- Ti₃NbSi₄ [Pmmm]: revTPSS density of electronic states g(E) within roughly 0.4 eV on either side of the Fermi level 0.580 states/eV per atom